Calculated properties

| Formula | Space group | Case | Method | Remark | Result |
|---|---|---|---|---|---|
| bixbyite In₂O₃ | Ia3̄ | complex of a native O interstitial and Ti substituting for In (Oᵢ–Ti(In)), charge +2, spin 1/2, on the In site with 6 O at a mean 2.19 Å, about C1 symmetry, nucleus: O with 1 O at 1.31 Å, 1 Ti at 2.09 Å and 1 In at 2.29 Å, 1.31 Å from the atom with the most spin | DD-PBE0 on HSE06 geometries | - | isotropic ¹⁷O HFCC -35.7 MHz; ¹⁷O anisotropic hfi parameter (A∥ − a)/2 -74.0 MHz; ¹⁷O quadrupolar coupling constant CQ -13.7 MHz; spin-up minus spin-down electron count in the atom's Voronoi cell 0.415 electrons |
| 3C-SiC | - | complex of a vacancy on the C sublattice and N substituting for C (VC–NC), 3C polytype, charge 0, Cs symmetry, atom: the defect's N, with 3 Si as neighbours | r2SCAN meta-GGA | - | on-site force constant along the stiffest axis (all other atoms fixed) 26.2 eV/Å²; middle eigenvalue of the on-site force-constant matrix with all other atoms held fixed 25.2 eV/Å²; on-site force constant along the softest direction (all other atoms fixed) 10.4 eV/Å² |
| amorphous Ga₂O₃ | - | O atom (bonded to 3 Ga at 1.86 to 1.98 Å), defect-free, quenched sample 5 | r2SCAN with semicore states | such values missed their lab check; a learned potential made the glass | ¹⁷O C_Q 5.35 MHz |
| InGaZnO₄ (amorphous, quench rate = 270 K/ps) | - | O atom (bonded to 1 In, 1 Ga and 2 Zn; 3.76 Å from the defect) at interstitial H (charge +1; as a hydroxyl; nearest metals Ga at 2.4 Å, Zn at 2.5 Å, Ga at 3.2 Å, Ga at 3.3 Å and In at 3.4 Å) | r2SCAN meta-GGA | not checked against measurements; a learned potential made the glass; without the cell's charged background, about 0.2 eV higher per unit of positive charge; with the core hole its sign may differ | initial-state chemical shift of the O 1s binding energy from its mean in the defect-free film -0.54 eV; O 1s binding energy shift without final-state effects, relative to the same atom in the absence of the defect -0.02 eV |